{"compound": "orthorhombic Sb₂S₃", "system": "P interstitial defect (Pᵢ)", "method": "DD-RSH-CAM", "distance between P and its nearest neighbor S in the +5 charge state [Å]": 1.98, "distance between P and its nearest neighbor S in the +3 charge state [Å]": 2.05, "distance between P and its nearest neighbor S in the +1 charge state [Å]": 2.07, "distance between P and its nearest neighbor S in the -1 charge state [Å]": 2.03, "distance between P and its nearest neighbor S in the -3 charge state [Å]": 2.06}